DFT results

Formula	Case	Functional	Remark	Activation barrier [eV]
clean TiN(100) surface	reaction 2 PC6H6O3* → PC6H6O2* + PC6H5O3* + HO* at a full inhibitor layer of phenylphosphonic acid (bound by PhPO3H2 → PC6H6O3* + ½ H2; 4.5 per nm²), 1.78 nm² surface unit cell	RPBE//r2SCAN+rVV10	r2SCAN+rVV10 missed its lab check on layers' densities and losses; a higher saddle may lie on the way; other bonds change too	1.77